{"formula": "CoNiGeSi", "sg": "P2_1", "case": "(001)-oriented surface, d_slab = 9.2 Å", "xc": "DFT (PBE)", "surface energy σ [J/m^2]": 0.98}
{"formula": "YSi2TaO8", "sg": "I-4m2", "case": "neutral vacant O site (site 2 of 2), supercell size: 36 atoms, reference: pure elements", "xc": "MACE-MPA-0+D3(BJ) (machine-learned potential)", "E_f [eV]": 5.13}